{"formula": "gas-phase dissociative ionization e⁻ + ZrCl3(OSiMe3) → ZrCl3 + OSiMe3⁺ (rearranged) + 2 e⁻", "xc": "PBE0-D3(BJ)//ωB97X-D3(BJ)", "remark": "not checked against measurements", "minimum energy thermochemically required for the reaction at 0 K [eV]": 11.70}
{"formula": "a-SiO2 (4.1 OH/nm²)", "case": "band of the O-H stretch of OH bonded to Si (2 modes per cell) at the reacting site before the step O-H* + SiMe2(NMe2)2 → O-SiMe(NMe2)2* + CH4, 1.5 nm² cell", "xc": "rev-vdW-DF2", "remark": "not checked against measurements; one small patch, and a learned potential made the glass", "infrared intensity per cell for polarization perpendicular to the surface [km/mol]": 60}